When a C atom (in a molecule with no bond to the surface; bonded to O and 2 C; one of 2 alike) of intact adsorbed 2,2,6,6-tetramethyl-3,5-heptanedione (enol) on hydroxyl-covered (0001) face of alpha-Al₂O₃ bearing 15.3 bridged OH groups per square nanometre (0.73 nm⁻² coverage) is calculated with PBEsol ΔSCF on r²SCAN+rVV10 geometries (remark: not checked against measurements; less sure, as electrons probably drifted into a level that the hole pulls down), the core-level C 1s binding-energy shift (relative to C bonded to O and 2 C in gaseous Hthd, a mean over 2 such atoms) is -0.43 eV. When a Ga atom (bonded to 4 O; 3.96 Å from the defect) at an O vacancy (charge +2; the missing O was bonded to 3 Ga; nearest metals Ga at 1.9 Å, Ga at 2.2 Å, Ga at 2.9 Å, Ga at 3.0 Å and Ga at 3.2 Å) in amorphous Ga₂O₃ is calculated with r2SCAN (remark: such values missed their lab check; a learned potential made the glass; includes a lasting rearrangement of the glass), the ⁷¹Ga QCC (C_Q) is 17.1 MHz and the asymmetry ηQ of the quadrupole coupling tensor is 0.65. When the fluorine-vacancy pair (FO–VLa) in A-type La₂O₃ (charge -3, spin 1/2, on the O site with 4 La at a mean 2.39 Å, about Cs symmetry, nucleus: La with 7 O at 2.32 to 2.72 Å, 6.75 Å from the atom with the most spin) is calculated with r²SCAN on HSE06 geometries (remark: hardly checked against measurements for such a metal; the orbital term is left out, and may be large; the isotropic part lacks core polarization), the ¹³⁹La Fermi contact hyperfine coupling is 15.8 MHz and the anisotropic HF constant b of ¹³⁹La (defined by A∥ = a + 2b) is -0.36 MHz. When the reaction B-C + CH3OH → B-OCH3 + H-C of one molecule with one B-C bond in a-SiBCN containing 8 at.% H (Si₂₈B₂₄N₅₄C₈H₁₀ cell) (single bond of length 1.65 Å chosen for a low saddle-point energy, nearest neighbours 2 N and 1 C for the attacked B, 3 B and 1 Si for the leaving C, angles to the bond at the latter 103°, 113° and 117°) is calculated with rev-vdW-DF2 on r²SCAN+rVV10 geometries (remark: barely checked against measurements; the glass is a bond-switching model; this glass's gap and easiest reactions may be those of defects; probably about 0.2 eV too low, to judge by coupled cluster on molecules), the ETS (vs. free gas + empty glass) is 0.89 eV and the activation barrier ΔE‡ referenced to the molecule's most stable precursor state at the bond is 1.61 eV. We ran LAK on r²SCAN geometries on an O atom (bonded to 2 Ga and 1 Zn; 3.67 Å from the defect) at interstitial H (charge -1; as H on metal; nearest metals Ga at 1.6 Å, Ga at 2.3 Å, Ga at 2.8 Å, Ga at 2.9 Å and Zn at 3.0 Å) in amorphous Ga-Zn oxide (Ga:Zn = 5:1) (remark: such values missed their lab check; a learned potential made the glass; usually not the lowest form at this charge) and found that its ¹⁷O QCC (C_Q) is 4.92 MHz. When an Al atom (in CH3AlCl; bonded to C and Cl, and to 2 O of the surface) of reacted AlMe2Cl (split into CH3AlCl (on Cu and O) and CH3O (with O from the slab, with no bond to the surface)) on bare Cu2O(111) (coverage 0.81 per nm²) is calculated with r²SCAN on r²SCAN+rVV10 geometries (remark: another termination may be more stable; the surface is metastable, as it has a lower form; other products may be lower), the atoms-in-molecules (AIM) charge on Al in the ground state is 2.38 e, the Bader charge of Al with the core hole (hole charge included) is 2.60 e and the Bader electrons gained by the adsorbate upon core-hole creation (overestimates the charge transfer) is 0.31. We ran r²SCAN+rVV10//rev-vdW-DF2 on the reaction SiBr2N(CH3)2* → N(CH3)2* + SiBr2* on Mo/Si-terminated tetragonal MoSi2(110) (remark: not checked against measurements) and found that its ΔE_rxn (species adsorbed separately) is 0.03 eV. We ran r2SCAN on a substitutional selenium dopant (SeC) in cubic C (#227) (overall spin moment 0 μB when the defect charge is +2, 1 μB when it is +1) and found that its offset ΔQ of the potential energy curve minima for charge states +2 and +1 is 1.52 amu^½ Å and its largest atomic displacement between the +2 and +1 charge states is 0.15 angstrom. When rock salt-type AlN:Fe (4.17% of cations) (zero external stress, random alloy modelled by one Al₄₆Fe₂N₄₈ SQS) is calculated with r²SCAN+rVV10, the CN_eff(Al) is 6.0, the mean bond length of aluminum atoms is 2.020 angstrom, the CN_eff(Fe) is 6.0, the mean bond length of iron atoms is 2.076 angstrom, the CN_eff(N) is 6.0 and the mean bond length of nitrogen atoms is 2.022 angstrom. When Ca/Ge co-doped rocksalt AlN with 4.17% Ca and 4.17% Ge on the cation sites (zero external stress, random alloy modelled by one Al₄₄Ca₂Ge₂N₄₈ SQS) is calculated with r2SCAN (remark: the same calculation in r2SCAN+rVV10 missed its lab check), the energy relative to the wurtzite phase is 394.0 meV per formula unit. We ran r²SCAN with HSE06 band edges on a platinum substitutional on indium (PtIn) in InN (remark: an unsure finite-size correction; spin-orbit coupling matters here, and is left out; less sure for a partly filled d or f shell; a lower state may be missing; this method missed its lab check) and found that its ε(2+/3+) − Ev is 0.39 eV and its Ec − ε(2+/3+) is 0.29 eV. When Co(0001) slab, initially bare, with H surface coverage of 6.3 atoms per square nanometre (surface area of 0.63 nm² per cell) is calculated with r²SCAN+rVV10, the number of back bonds broken in the simulation cell is 0. We ran HSE06 on r²SCAN geometries on an O atom (bonded to 1 In and 3 Zn; 2.62 Å from the defect) (the higher in coupling of 2 such) at an O vacancy with one H 2.7 Å away (charge -1; as H on metal; the missing O was bonded to 4 Zn; the metals nearest to the vacant site are Zn at 1.6 Å, Zn at 1.7 Å, Zn at 1.7 Å, Zn at 2.8 Å and Zn at 3.1 Å) in amorphous oxide of In and Zn in the atomic ratio 1:5 (remark: such values missed their lab check; a learned potential made the glass; metals trap two of the electrons, and in HSE06 such forms are almost never as stable as charge +1) and found that its ¹⁷O QCC (C_Q) is 4.12 MHz. We ran rev-vdW-DF2 on the band of the O-H stretch of OH bonded to Ru (one mode per cell) at the reacting site after the step O-Ru(C5H5)* + H2O → O-Ru(OH)* + CpH (earlier: RuCp2 binds at O-H and loses Cp as CpH) on α-cristobalite SiO2(101) with 4.9 single silanols per nm² (1.6 nm² cell) (remark: the product may have lower forms) and found that its average interatomic distance in the bonds that stretch is 0.977 angstrom. When SiHCl₃ on N(CH₃)₂-covered, Si-terminated Mo₃Si(110) (N(CH₃)₂ coverage 3.7 nm⁻²) (in-plane cell area 1.35 nm²) is calculated with rev-vdW-DF2 (remark: this method missed its lab check on clean surfaces; the search may have missed a lower arrangement of the layer), the E_ads (negative if bound) is -0.35 eV. We ran TASK on an O vacancy with 2 La in place of 2 Hf beside it near the interface of amorphous HfO2 on amorphous SiO2 (2.7 Å into the amorphous HfO2 from interface 1) (remark: one site in one model; shallow levels aren't counted; includes a wider rearrangement of the stack) and found that its stable charge state at the VBM of amorphous HfO₂ is 2 e and its stable charge state at the CBM of amorphous HfO₂ is -2 e. We ran PBEsol on HSE06 geometries on the fluorine-yttrium pair (FO–YHf) in orthorhombic HfO₂ (#29) (charge +1, spin 1/2, on the O site with 3 Hf at a mean 2.10 Å, about C1 symmetry, nucleus: Hf with 7 O at 2.09 to 2.23 Å, 2.12 Å from the atom with the most spin) (remark: the electron may be partly the host's own; the isotropic part lacks core polarization) and found that its isotropic hyperfine coupling constant of ¹⁷⁷Hf is -13.6 MHz and its ¹⁷⁷Hf anisotropic hyperfine parameter b (A∥ = a + 2b) is -0.40 MHz. We ran HSE06 + one-dimensional multiphonon theory on a cobalt substitutional on aluminum (CoAl) in rhombohedral AlLaO₃ (overall spin moment 3 μB when the defect charge is -1, 2 μB when it is -2) (remark: depends on where the coupling is taken; such values missed their lab check badly, and real capture can be far faster) and found that its electron capture cross section by direct multiphonon emission at 300 K for the defect in charge state -1 is 2.5e-20 cm², its electron capture cross section by direct multiphonon emission at 150 K for the defect in charge state -1 is 3.4e-21 cm², its electron capture cross section by direct multiphonon emission at 450 K for the defect in charge state -1 is 6.8e-20 cm², its Cn (300 K, direct multiphonon capture, defect charge q = -1 before capture) is 3.8e-13 cm³/s and its apparent activation energy for thermally activated electron capture, from σn(T) near 300 K, capture at charge -1 is 0.07 eV. We ran DD-r²SCAN + one-dimensional multiphonon theory with HSE06 coupling on the iron-vacancy pair (FeGa–VN) in GaN (overall spin moment 5 μB when the defect charge is +1, 4 μB when it is 0) (remark: other routes probably dominate; such values missed their lab check badly, and real capture can be far faster) and found that its hole capture cross-section σp at 300 K via direct multiphonon emission, defect charge q = 0 before capture is 1.4e-23 cm². When Al on Zr's site next to Ti on Hf's site in HfZrO4 (Pc) (polar orthorhombic phase, Hf and Zr in alternate (001) planes, charge -2, spin 1/2, about C1 symmetry, nucleus: Ti with 6 O at 2.02 to 2.20 Å, part of the defect and with the most spin) is calculated with PBEsol on HSE06 geometries (remark: transition-metal guests' couplings missed their lab check; much of the isotropic part may be the PAW potential's error; the orbital term is left out, and may be large), the ⁴⁷Ti Fermi contact term a_iso is 30.7 MHz. When the reaction H2(g) + CH3* → H* + CH4(g) (exchange with a surface group; the molecule's H atom bonds to the surface group's C atom, and the rest of the molecule stays on the surface) at a surface In atom on otherwise clean 2×2-reconstructed InP(111)A (co-adsorbed H on an adjacent P, slab supercell with 1.80 nm² surface area per side) is calculated with r²SCAN+rVV10 (remark: not checked against measurements), the adsorption energy of the reactant before it reacts (negative values mean binding) is -0.06 eV, the overall reaction energy, from separated reactants to separated products is -0.42 eV, the product-complex energy relative to the separated reactants (products adsorbed, not yet desorbed) is -0.60 eV and the ΔE_des of the gaseous product is 0.18 eV. We ran HSE06 on the hafnium-vacancy pair (HfSi–VN) in beta-Si₃N₄ (charge -2, spin 1/2, on the N site with 3 Si at a mean 1.74 Å, about Cs symmetry, nucleus: N with 3 Si at 1.71 to 1.82 Å, 3.84 Å from the atom with the most spin, mean of 2 alike) and found that its integrated p spin density inside the atomic PAW sphere is 0.009 electrons. We ran r2SCAN on an O atom (bonded to 2 In and 2 Ga; 3.71 Å from the defect) at an O vacancy holding one H (charge -1; as H on metal; the missing O was bonded to 1 In and 3 Ga; nearest metals Ga at 1.4 Å, Ga at 2.0 Å, Ga at 2.3 Å, In at 3.1 Å and Ga at 3.3 Å) in amorphous oxide of In and Ga in the atomic ratio 1:2 (remark: not checked against measurements; a learned potential made the glass; metals trap two of the electrons, and in HSE06 such forms are almost never as stable as charge +1; without the cell's charged background, about 0.2 eV higher per unit of positive charge; with the core hole its sign may differ) and found that its ΔEB(O 1s, initial state) with respect to the pristine-film O average is -0.31 eV and its initial-state O 1s core-level binding energy shift relative to the same atom in the defect-free structure is -0.52 eV. When an O vacancy near the interface of HfO₂/SiO₂ on Si(110) (0.4 Å into the amorphous SiO2 from interface 3, the second interface of SiO2 with HfO2, total charge 0, reaction: Si-Si + H2 → Si-H + H-Si) is calculated with r²SCAN + harmonic transition-state theory (remark: one path at one site in one model; only H's modes are counted; no tunnelling; not checked against measurements), the KIE (kH/kD) of the reverse reaction at 125 °C is 3.8 and the KIE (kH/kD) of the reverse reaction at 400 °C is 2.3.